crystal, space group, system, method, remark, result
rhombohedral AlLaO3, -, "Mg_Al-Si_Al pair, charge 0", r2SCAN, such values missed their lab check, "initial-state O 1s binding-energy shift from the perfect crystal (one atom 0.2 Å from the defect's centre) 0.13 eV; initial-state O 1s binding-energy shift from the perfect crystal (one atom 2.5 Å from the defect's centre) 0.36 eV; initial-state O 1s binding-energy shift from the perfect crystal (one atom 2.6 Å from the defect's centre) 0.36 eV; initial-state O 1s binding-energy shift from the perfect crystal (mean over 2 atoms 2.7 Å from the defect's centre, the lower in value of 2 sorts there) -0.36 eV; initial-state O 1s binding-energy shift from the perfect crystal (mean over 2 atoms 2.7 Å from the defect's centre, the higher in value of 2 sorts there) 0.35 eV; initial-state O 1s binding-energy shift from the perfect crystal (mean over 2 atoms 2.8 Å from the defect's centre) -0.35 eV"
"hydroxylated rutile SnO2(110), with 4.7 terminal OH and 4.7 bridging OH per nm²", -, "reaction O-H* + SnMe(NMe2)3 → O-Sn(NMe2)3* + CH4 (first ligand exchange), 1.29 nm² cell", r2SCAN+rVV10, sensitive to the slab's thickness, Bader charge of the reacting H atom at the transition state 0.49 e; Bader charge of the reacting Sn atom at the transition state 2.18 e; Bader charge of the reacting C atom at the transition state -0.46 e
amorphous indium gallium oxide with an atomic In:Ga ratio of 2:1, -, "O atom (bonded to 2 In and 1 Ga; 3.19 Å from the defect) at an O vacancy with one H 2.6 Å away (charge -1; as H on metal; the missing O was bonded to 2 In and 1 Ga; the metals nearest to the vacant site are In at 1.4 Å, In at 1.9 Å, Ga at 2.2 Å, In at 3.4 Å and In at 3.4 Å)", r2SCAN, "not checked against measurements; a learned potential made the glass; metals trap two of the electrons, and in HSE06 such forms are almost never as stable as charge +1; without the cell's charged background, about 0.2 eV higher per unit of positive charge; with the core hole its sign may differ", initial-state O 1s binding-energy shift (relative to its element's mean in the defect-free film) 0.29 eV; initial-state O 1s binding-energy shift (relative to the same atom without the defect) -0.03 eV
host Al-O bond close to the interface of an amorphous Al2O3 film on amorphous SiO2, -, "0.1 Å into the amorphous Al2O3 from interface 2, total charge 0, reaction: Al-O + H2 → Al-H + H-O", r2SCAN + transition-state theory with a kT/h prefactor, "one path at one site in one model; the bonds that change differ from those named; more than one step, with one saddle converged; not checked against measurements", log10 of the zero-point-corrected forward rate per second (at 125 °C) -13.3; log10 of the zero-point-corrected forward rate per second (at 400 °C) -2.3; log10 of the zero-point-corrected reverse rate per second (at 125 °C) -0.7; log10 of the zero-point-corrected reverse rate per second (at 400 °C) 5.1
hydroxylated monoclinic HfO2(001) (7.6 bridging OH per nm²) with adsorbed BF3, -, "coverage 0.95 per nm², intact", r2SCAN+rVV10, -, net Bader charge on the adsorbate -0.03 e; vacuum level shift on adsorption 0.59 eV
reaction Ir(MeCp)(chd)* → Ir(MeCp)* + chd* on Ir(211) precovered with 5.5 H per nm², -, "1.82 nm² cell, chd: 1,3-cyclohexadiene", optB88-vdW//rev-vdW-DF2, the same calculation in rev-vdW-DF2 missed its lab check on clean surfaces' barriers; the clean surface's value is doubtful, "energy of the transition state less that on the clean surface, both relative to the gas 1.21 eV"
AlN, -, "C_N-Ga_Al pair, charge 0, spin 1/2, about C1 symmetry", PBEsol on HSE06 geometries, -, net spin on all the Al atoms 0.13 electrons; net spin on all the C atoms 0.53 electrons; net spin on all the Ga atoms 0.00 electrons; net spin on all the N atoms 0.34 electrons
"hydroxylated α-Al2O3(0001), with 15.3 bridging OH per nm²", -, "band of the bend of OH bonded to two Al (mixed with the rock of CH3 bonded to Si; the lower in wavenumber of 2 such; 6 modes per cell) at the reacting site before the step O-SiMe3* + TiCl4 → O-TiCl3* + SiMe3Cl (earlier: SiMe3(NMe2) binds at O-H and loses NMe2 as HNMe2), 1.4 nm² cell", r2SCAN+rVV10, not checked against measurements, "infrared intensity (per cell, field normal to the surface) 65 km/mol"
LaF3 (0001) surface, -, "ligand transfer F* + AlCl(CH3)2 → Cl* + AlF(CH3)2, which hands Cl to a top La atom (originally bonded to 9 F; already with 2 Cl in place of as many F), 1.33 nm² cell", r2SCAN+rVV10, not checked against measurements, energy of the most strongly bound state found (relative to the separated reactants) -2.45 eV; reaction energy (from the most strongly bound state found to the separated products) 2.12 eV
low-density non-crystalline InGaZnO4 (mass density 5.24 g/cm³), -, "O atom (neighbours Ga at 1.78 Å (which has 4 O), Ga at 1.89 Å (4 O), Zn at 1.93 Å (4 O); 3.51 Å from the defect) at an O vacancy with one H 4.2 Å away (charge -1; as H on metal; the missing O was bonded to 2 In and 1 Zn; the metals nearest to the vacant site are In at 1.6 Å, In at 1.8 Å, Zn at 2.2 Å, Zn at 2.6 Å and In at 3.4 Å)", r2SCAN, "such values missed their lab check; a learned potential made the glass; metals trap two of the electrons, and in HSE06 such forms are almost never as stable as charge +1", quadrupole coupling C_Q of ¹⁷O 5.18 MHz; field-gradient asymmetry η 0.46
pristine (10-10) face of GaN, -, "ordered monolayer of the sulfonic acid C18H38O3S (R-SO3H → RSO3* + H*, R = octadecyl, H* on a surface anion), 2.43 molecules per nm², 2 per cell", rev-vdW-DF2, this kind of calculation missed its lab check, "monolayer thickness (from the uncoated surface's top atom to the molecules', not counting H) 12.7 Å"
Al3Ru2, I4/mmm, "titanium diffusion by exchange with a vacancy, on Al's site, paired with a vacancy of Al", PBEsol on r2SCAN geometries, "not checked against measurements; a lower, disordered structure isn't counted; an upper bound; activation energies built on it missed their lab check", migration barrier (within the (001) plane) 0.89 eV; upper bound on the migration barrier (in all three dimensions) 3.58 eV; top of the highest hop in which the guest moves (above the lowest guest-vacancy pair) 0.89 eV